Simulation summary

| Crystal | Symmetry | Case | Method | Remark | Result |
|---|---|---|---|---|---|
| CaNiAgSi2 | I-4m2 | on the lattice of CaNiCuSi2 | MS2 | - | D(E) averaged from about 0.2 eV below to about 0.2 eV above E$_{F}$ 0.496 states/eV per atom |
| Pd5Ni | P4/mmm | - | HSE | - | D(E) averaged from about 0.2 eV below to about 0.2 eV above E$_{F}$ 0.467 states/eV per atom; near-E$_{F}$ spin polarization -62.23 %; highest spin moment of any atom 1.395 μ_B |
| trigonal Hf$_{2}$OTi$_{2}$ | No. 164 | - | LAK | - | D(E) averaged from about 0.2 eV below to about 0.2 eV above E$_{F}$ 0.725 states/eV per atom |
| tetragonal Al$_{3}$Cu$_{2}$Ni | No. 123 | - | HSE | - | D(E) averaged from about 0.2 eV below to about 0.2 eV above E$_{F}$ 0.156 states/eV per atom |
| orthorhombic AuNb$_{2}$V | No. 40 | using the Nb$_{2}$VRh cell parameters | r²SCAN | - | D(E) averaged from about 0.2 eV below to about 0.2 eV above E$_{F}$ 0.887 states/eV per atom; near-E$_{F}$ spin polarization 33.97 %; highest spin moment of any atom 1.174 μ_B |
| hexagonal N$_{2}$SSbTi$_{4}$ | No. 187 | using the Ti$_{4}$AsN$_{2}$S cell parameters | HSE12s | - | D(E) averaged from about 0.2 eV below to about 0.2 eV above E$_{F}$ 0.253 states/eV per atom |
| tetragonal CTiV | No. 129 | - | DFT-LDA | - | D(E) averaged from about 0.2 eV below to about 0.2 eV above E$_{F}$ 0.806 states/eV per atom |
| Si3C | C2/m | -0.75% biaxial strain in the (001) plane | r²SCAN | - | D(E) averaged from about 0.2 eV below to about 0.2 eV above E$_{F}$ 0.184 states/eV per atom |
| trigonal AsB$_{3}$GaN$_{3}$ | No. 156 | - | LDA+SOC | - | D(E) averaged from about 0.2 eV below to about 0.2 eV above E$_{F}$ 0.077 states/eV per atom |
| rhombohedral GeNiSb | No. 166 | - | SCAN | - | D(E) averaged from about 0.2 eV below to about 0.2 eV above E$_{F}$ 0.310 states/eV per atom |
| hexagonal InPd | No. 194 | using the AuIn cell parameters | r²SCAN | - | D(E) averaged from about 0.2 eV below to about 0.2 eV above E$_{F}$ 0.360 states/eV per atom; average band velocity magnitude at E$_{F}$ 8.845 10⁵ m/s |
| Sn2Si2CGe3 | Amm2 | -4.5% uniaxial strain along [001] | r²SCAN | doubtful: the k-mesh, or the interpolation on it, may be too coarse | D(E) averaged from about 0.2 eV below to about 0.2 eV above E$_{F}$ 0.133 states/eV per atom |
| B8 AlAs | - | (0001)-plane biaxial strain: +2.4%, cell clamped out of plane | r²SCAN-L | - | D(E) averaged from about 0.2 eV below to about 0.2 eV above E$_{F}$ 0.164 states/eV per atom; average band velocity magnitude at E$_{F}$ 7.114 10⁵ m/s; ΔE vs. the undeformed cell 12.20 meV per atom; direction-averaged in-plane stress σ$_{ip}$ (positive for tension) 4.514 GPa |
| tetragonal MgSiZr$_{2}$ | No. 123 | using the MgZr$_{2}$Ga cell parameters | GGA-PBEsol | - | D(E) averaged from about 0.2 eV below to about 0.2 eV above E$_{F}$ 0.889 states/eV per atom; average band velocity magnitude at E$_{F}$ 3.580 10⁵ m/s; directionally averaged bare plasma frequency 4.660 eV; Drude ħω_p (ab-plane component) 4.741 eV; c-axis Drude plasma frequency 4.495 eV; orientationally averaged ρλ figure of merit 10.15 10⁻¹⁶ Ω m² |
| tetragonal CaMn$_{2}$Sn$_{2}$ | No. 139 | using the BaMn$_{2}$Sn$_{2}$ cell parameters | r²SCAN | - | D(E) averaged from about 0.2 eV below to about 0.2 eV above E$_{F}$ 0.247 states/eV per atom; highest spin moment of any atom 4.117 μ_B |
| HfZr2N | C2 | +0.5% uniaxial strain along [100] | r²SCAN | - | D(E) averaged from about 0.2 eV below to about 0.2 eV above E$_{F}$ 0.448 states/eV per atom; ΔE vs. the undeformed cell 0.268 meV per atom; σ$_{uniaxial}$ (tensile > 0) 0.899 GPa |
| Hf4ZnN2S | P-6m2 | - | DFT-LDA | - | D(E) averaged from about 0.2 eV below to about 0.2 eV above E$_{F}$ 0.295 states/eV per atom |
| cubic CuHfInPd | No. 216 | +4.5% biaxial strain parallel to (110) | r²SCAN | - | D(E) averaged from about 0.2 eV below to about 0.2 eV above E$_{F}$ 0.395 states/eV per atom; average band velocity magnitude at E$_{F}$ 5.162 10⁵ m/s; ΔE vs. the undeformed cell 41.88 meV per atom; direction-averaged in-plane stress σ$_{ip}$ (positive for tension) 8.086 GPa |
| ScTiSi | P4/nmm | - | HSE | - | D(E) averaged from about 0.2 eV below to about 0.2 eV above E$_{F}$ 0.542 states/eV per atom |
| CuSn2 | R-3m | on the lattice of AuSn2 | WC | - | D(E) averaged from about 0.2 eV below to about 0.2 eV above E$_{F}$ 0.504 states/eV per atom |
| orthorhombic SiSn | No. 53 | - | HSE | - | D(E) averaged from about 0.2 eV below to about 0.2 eV above E$_{F}$ 0.061 states/eV per atom |
| ZrPdIn2 | P4/mmm | - | DFT-LDA | - | D(E) averaged from about 0.2 eV below to about 0.2 eV above E$_{F}$ 0.438 states/eV per atom; average band velocity magnitude at E$_{F}$ 5.825 10⁵ m/s |
| cubic SiV | No. 198 | - | WC | - | D(E) averaged from about 0.2 eV below to about 0.2 eV above E$_{F}$ 0.494 states/eV per atom |
| tetragonal MoPt$_{4}$ | No. 87 | -1% biaxial strain parallel to (001) | GGA-PBEsol | - | D(E) averaged from about 0.2 eV below to about 0.2 eV above E$_{F}$ 0.899 states/eV per atom; ΔE vs. the undeformed cell 3.908 meV per atom; direction-averaged in-plane stress σ$_{ip}$ (positive for tension) -4.263 GPa |